Formula	Symmetry	System	Method	Remark	Result
half-Heusler RuVSb	F-43m	(1 1 0) surface, 8.4 Å thick film	MVS	-	valence band maximum below the vacuum level 4.44 eV
Al2Ni2Co	I4/mmm	(0 0 1) surface, 7.2 Å thick film	HSE06	-	work function φ 4.77 eV
Co2Ti3	P4/mmm	-	PBEsol	without LO-TO splitting	highest-frequency Γ mode without LO–TO splitting 305 cm-1
Ir6Nb7	R-3m	neutral vacant Ir site (VIr), calculated in a cell of 52 atoms	r2SCAN	-	DOS near EF (about ±0.4 eV) 0.813 states/eV per atom
BiSb3SeTe5	-	neutral vacant Te site (VTe) (site 2 of 5) in a sheet, calculated in a cell of 20 atoms	HSE06@PBE	-	calculated largest Eg near the Fermi energy 0.349 eV; calculated gap between the highest occupied and lowest unoccupied levels 0.341 eV
GaInAuCa	Cmc21	(1 1 0) surface, 4.2 Å thick film	r2SCAN	-	work function φ 3.02 eV
AlGaAg2O4	I-4	Zn on the Ga site (ZnGa), 1/4 substitution	r2SCAN	-	total spin magnetic moment of the cell 1 μB; largest local spin magnetic moment μ_spin 0.095 μB
Ni4Si	I4/m	(1 1 0) surface, 15.3 Å thick film	LDA	doubtful: it includes the strain energy of another functional's geometry	specific surface energy 2.92 J/m²
SrLaO4	C2/m	-	optB88-vdW	-	average volume per atom 16.2 Å^3/atom
ZnPd2Pt5	Pbam	Fe on the Pd site (FePd), 1/8 substitution	PBEsol	-	DOS near EF (about ±0.4 eV) 1.021 states/eV per atom; spin polarization near EF -0.66 %; total spin magnetic moment of the cell 4.563 μB; largest local spin magnetic moment μ_spin 3.200 μB
CuCo2Zr2	P4/mbm	(1 0 1) surface, 12.2 Å thick film	HSE12s	-	calculated band-gap energy 0.00 eV
PdNi2B	Cmcm	(001) surface, 10.0 Å film	optB88-vdW	-	DOS near EF (about ±0.2 eV) 0.630 states/eV per atom
CoFe3Mn	-	thin (010)-oriented layer, approximately 8 Å thick, indexed in the ordered unit cell, with Ni on the outermost Mn sites	PBEsol	-	net magnetization 2.04 Bohr magnetons per atom
Rh3CoMg4Si2	Amm2	-	OFR2	doubtful: it includes the strain energy of another functional's geometry	formation enthalpy -0.51 eV per atom
HfNiGa	P-62m	-	r2SCAN	-	average volume per atom 15.2 Å^3/atom
Al6PdLa2	P-3m1	(10-10) surface, 10.5 Å thick film	r2SCAN+SOC	-	DOS near EF (about ±0.2 eV) 0.436 states/eV per atom
MgCdZn2Se4	I-42m	-	GW (G0W0@PBEsol)	-	calculated largest Eg near the Fermi energy 2.065 eV; calculated gap between the highest occupied and lowest unoccupied levels 2.065 eV
Ag5Pt7	Pmm2	neutral Pt on the Ag site (PtAg) (next to 5 Ag and 7 Pt), in the platinum-rich limit, using a cell of 36 atoms	r2SCAN	-	E_form 0.14 eV
WHf2Si3C6	P3m1	B on the Si site (BSi) (site 2 of 3), 1/9 substitution	r2SCAN	-	lattice parameter a 3.256 Å; c 16.18 Å; ⟨dNN⟩ (dopant site, 4-fold coordination) 1.812 Å; ΔV_atom/V_atom -1.527 %
zirconium(IV) sulfide (ZrS2)	-	2D sheet	optB86b-vdW	-	valence band maximum below the vacuum level 6.58 eV
TiTa2VC3	R3m	N substituting for C (next to 3 Ta and 3 V), 1 in 12	r2SCAN	-	lattice parameter a 3.064 Å; c 29.72 Å; ⟨dNN⟩ (dopant site, 6-fold coordination) 2.112 Å; ΔV_atom/V_atom -0.321 %
Bi2La3Te	P-3m1	neutral vacant Te site (VTe), 24-atom simulation cell, with respect to the elemental phases	PBEsol	-	E_form 4.26 eV
AgMo6	Fmmm	-	EAM (force field)	-	bulk modulus 213 GPa
MnCsTe2	P-1	neutral Li at an interstitial site (Li_i), calculated in a cell of 32 atoms	PBEsol	-	calculated gap between the highest occupied and lowest unoccupied levels 0.000 eV